First-principles data

With r2SCAN+rVV10, we obtain for AuInTe2 (space group I-42d) a net magnetization of 0.00 μB/atom. With r²SCAN, we obtain for Na2LiAlH6 (space group Fm-3m) a net magnetization of 0.00 μB/atom.